Simulation summary

MnCo2Zn [#44]; r²SCAN; saturation magnetization: 1.65 T; electron spin polarisation at ε_F: -22 %
KLi2VCl6 [#148]; r2SCAN+U+rVV10; saturation magnetization: 0.096 T
Sr4MgRh3O12 [#229]; r²SCAN; saturation magnetization: 0.29 T; electron spin polarisation at ε_F: -70 %
C14H32B2CoO18 [#2]; r2SCAN+rVV10; saturation magnetization: 0.062 T
Sr6FeTi3O14 [#99]; r2SCAN+U; saturation magnetization: 0.15 T; electron spin polarisation at ε_F: 100 %
GdCr2Al20 [#227]; r²SCAN; saturation magnetization: 0.32 T; electron spin polarisation at ε_F: 3 %
SrLaMnO4 [#63]; r2SCAN+U; saturation magnetization: 0.49 T; electron spin polarisation at ε_F: 100 %
Sc8CoNi2 [#12]; r²SCAN; saturation magnetization: 0.009 T; electron spin polarisation at ε_F: -22 %
TiNiP [#189]; r²SCAN; saturation magnetization: 0.14 T; electron spin polarisation at ε_F: 23 %
Na2VBr4 [#65]; r2SCAN+U+rVV10; saturation magnetization: 0.18 T
Ba4CuRe2O12 [C2/m]; r²SCAN; saturation magnetization: 0.044 T
Ag3MnCr8S16 [#160]; r²SCAN; saturation magnetization: 0.58 T; electron spin polarisation at ε_F: 91 %